Formula, Space group, Case, Theory, Remark, ⁸⁹Y isotropic hyperfine coupling constant [MHz], A_dip(⁸⁹Y) (A∥ = A_iso + 2A_dip) [MHz]
cubic Y2O3, Ia-3, "Fe on Y's site, charge +2, spin 3/2, on the Y site with 6 O at a mean 2.28 Å, about S6 symmetry, nucleus: Y with 6 O at 2.21 to 2.42 Å, 3.47 Å from the atom with the most spin, mean of 6 alike", DD-PBE0 on HSE06 geometries, hardly checked against measurements for such a metal; the isotropic part lacks core polarization, -2.31, -0.34